1. orthorhombic CsTmSiS4 (space group P212121): r2SCAN+rVV10 mean electron mass 1.40 electron masses
2. triclinic C14H15O22S4Sc3 (space group P-1): r2SCAN+rVV10 mean electron mass 4.40 electron masses
3. monoclinic Eu3V2O8 (space group C2): DFT (r2SCAN) mean electron mass 3.90 electron masses
4. orthorhombic Rb2PdI2Br2 (space group Pmm2): r2SCAN+rVV10 mean electron mass 0.74 electron masses
5. monoclinic C7H5N3O (space group P21/c): r2SCAN+rVV10 mean electron mass 2.30 electron masses
6. monoclinic C6H5N3O (space group P21/c): r2SCAN+rVV10 mean electron mass 2.50 electron masses
7. Nd(SH)2Cl (space group P21/m): DFT (r2SCAN) mean electron mass 0.72 electron masses
8. orthorhombic AgNiSbS3 (space group P212121): DFT (r2SCAN) mean electron mass 1.30 electron masses
9. trigonal Cs3NaMo2S8 (space group P-3m1): r2SCAN+rVV10 mean electron mass 2.00 electron masses
10. tetragonal Fr3Ge2Cl7 (space group I4/mmm): r2SCAN+rVV10 mean electron mass 0.32 electron masses
11. orthorhombic BaIrH5 (space group Pna21): DFT (r2SCAN) mean electron mass 1.10 electron masses
12. orthorhombic SrNiPdO4 (space group Imma): r2SCAN+U mean electron mass 0.92 electron masses